First-principles data

elementary step cyclo[C(CH2CH3)(SiH)CHCHCHCH]* → C5H4Et* + SiH* on the NiSi(111) surface terminated by both nickel and silicon
functional: harmonic transition-state theory on RPBE//rev-vdW-DF2
remark: the surface itself rearranges
log10 of the forward rate constant in s⁻¹ (200 °C): 7.1
log10 of the forward rate constant in s⁻¹ (300 °C): 8.2
log10 of the forward rate constant in s⁻¹ (400 °C): 9.0